Calculated properties

HSE06 on r2SCAN geometries run on low-density a-InGaZnO4 model with ρ = 5.53 g·cm⁻³, O atom (bonded to 4 Zn; to 5 Zn without the defect; 3.59 Å from the defect) at an O vacancy holding one H (charge +1; as H on metal; the missing O was bonded to 1 In, 2 Ga and 1 Zn; nearest metals Ga at 1.7 Å, In at 2.5 Å, Ga at 2.6 Å, Zn at 2.7 Å and Ga at 3.4 Å) (remark: such values missed their lab check; a learned potential made the glass) finished: quadrupole coupling C_Q of ¹⁷O = 2.27 MHz
LAK on r2SCAN geometries run on amorphous oxide of In and Zn in the atomic ratio 5:1, O atom (bonded to 3 In; 3.55 Å from the defect) at an O vacancy (charge 0; the missing O was bonded to 3 In; nearest metals In at 1.9 Å, In at 2.5 Å, In at 2.5 Å, In at 3.1 Å and In at 3.3 Å) (remark: such values missed their lab check; a learned potential made the glass; it may ionize in a larger cell) finished: quadrupole coupling C_Q of ¹⁷O = 3.53 MHz